First-principles data

Mg2Mn2Ta2O9 (P-3c1)
functional: HSE06
calculated band gap: 4.39 eV

KNbSe2 (P63/mmc)
functional: G0W0 with spin-orbit coupling
calculated band gap: 1.15 eV

HfAs2O5 (Pbcn)
functional: HSE06
calculated band gap: 4.05 eV

LuAu3O6 (P3121)
functional: DD-r2SCANH with spin-orbit coupling
calculated band gap: 2.91 eV

Ce11BiO24 (P-3m1)
functional: HSE06
calculated band gap: 0.69 eV

TiRuO3 (R-3)
functional: PBEsol
calculated band gap: 0.19 eV

HfMn2Al5 (I4/mmm)
functional: r2SCAN
calculated band gap: 0.00 eV

Nd2WO6 (I41/acd)
functional: HSE06
remark: 4f levels left out
calculated band gap: 4.43 eV

PtTi11O24 (Cm)
functional: HSE06
calculated band gap: 3.61 eV

HfP2S6 (R3)
functional: HSE06+D3
calculated band gap: 2.79 eV

ordered Hf0.5Zr0.5Se2 (Pmc21)
functional: HSE06
calculated band gap: 1.09 eV

Cu3PS4 (Pmn21)
functional: HSE06
calculated band gap: 2.48 eV

Ag3TaTe4 (P-43m)
functional: G0W0 with spin-orbit coupling
calculated band gap: 2.03 eV

Zr4Au2C3 (R-3m)
functional: r2SCAN
calculated band gap: 0.00 eV

stillwellite-type barium borophosphate
functional: DD-r2SCANH with spin-orbit coupling
calculated band gap: 9.70 eV

KLa12Sn2VO24 (R3), start: r²SCAN
functional: GW (G0W0@r2SCAN)
calculated band gap: 2.42 eV

BaCeO3 (Pnma)
functional: r2SCAN
calculated band gap: 2.51 eV
observed: optical gap = 3.1 eV (powder, onset of absorption edge, air-annealed, optical transmission)

NaLiGa2Te4 (I-4)
functional: HSE06
calculated band gap: 2.46 eV

BaZrP2 (I4/mcm)
functional: HSE06
calculated band gap: 0.87 eV

HfTa2O3(PO4)2F2 (P21)
functional: HSE06
calculated band gap: 4.43 eV

Zn15Os(CO3)16 (R-3)
functional: HSE06
calculated band gap: 2.62 eV

HfGe4O10 (Pbcn)
functional: HSE06
calculated band gap: 4.23 eV

CuMg2GaW4O16 (P2/c)
functional: HSE06
calculated band gap: 2.18 eV

Cs2Mg2PtTiSb2O12 (P2)
functional: HSE06
calculated band gap: 3.63 eV